{"compound": "non-crystalline 51.5In2O3–36.4SnO2–12.1ZrO2 (mol%)", "method": "r²SCAN", "remark": "a learned potential made the glass", "static dielectric constant": 16.1}
{"compound": "amorphous B48H42N10 at 2.148 g/cm³", "method": "r2SCAN with HSE06's shift", "remark": "a learned potential made the glass; this method failed a lab check: refractive index", "n at 633 nm": 2.815}
{"compound": "non-crystalline As39Sb17In13Te31", "method": "r2SCAN+rVV10", "remark": "a learned potential made the glass", "material density [g/cm3]": 5.663, "Young's modulus E [GPa]": 27.7, "average CN": 3.04, "average nearest-neighbor bond length [Å]": 2.730, "formation energy per atom [eV per atom]": -0.00993}
{"compound": "non-crystalline 81.7SnO2–14.2In2O3–4.1Al2O3 (mol%)", "method": "r²SCAN", "remark": "a learned potential made the glass", "static dielectric constant": 14.6}
{"compound": "a-Fe55B25Ta20", "method": "r²SCAN", "remark": "a learned potential made the glass", "material density [g/cm3]": 10.14, "average CN": 11.9, "average nearest-neighbor bond length [Å]": 2.517, "formation energy per atom [eV per atom]": -0.0305}
{"compound": "amorphous In80Ga11Al9 oxide", "method": "r2SCAN with HSE06's shift", "remark": "a learned potential made the glass", "n at 633 nm": 2.074}
{"compound": "non-crystalline La0.46Al0.35Hf0.19O0.798N0.532", "method": "r2SCAN with HSE06's shift", "remark": "a learned potential made the glass", "calculated optical band gap (Tauc) [eV]": 3.48, "n at 633 nm": 2.178}
{"compound": "non-crystalline Hf0.57Al0.26Ba0.17O0.696N0.669", "method": "r2SCAN+rVV10", "remark": "a learned potential made the glass", "material density [g/cm3]": 7.420, "Young's modulus E [GPa]": 116, "avg. CN of cations": 5.40, "average nearest-neighbor bond length [Å]": 2.233, "formation energy per atom [eV per atom]": -2.51}
{"compound": "non-crystalline 88.3HfO2–11.7Al2O3 (mol%)", "method": "r2SCAN with HSE06's shift", "remark": "a learned potential made the glass", "calculated optical band gap (Tauc) [eV]": 5.57, "n at 633 nm": 2.021}
{"compound": "non-crystalline 25.8In2O3–20.8Ga2O3–20Al2O3–33.3SnO2 (mol%)", "method": "r2SCAN with HSE06's shift", "remark": "a learned potential made the glass", "calculated optical band gap (Tauc) [eV]": 2.91, "n at 633 nm": 1.954}
{"compound": "non-crystalline Si44N32C24 (2.489 g/cc)", "method": "r2SCAN+rVV10", "remark": "a learned potential made the glass", "Young's modulus E [GPa]": 197, "average CN": 3.62, "average nearest-neighbor bond length [Å]": 1.858, "formation energy per atom [eV per atom]": -0.339, "hydrostatic pressure [GPa]": -8.4}
{"compound": "amorphous Si59Y29Ta12 oxide", "method": "r²SCAN", "remark": "a learned potential made the glass", "formation energy per atom [eV per atom]": -3.147}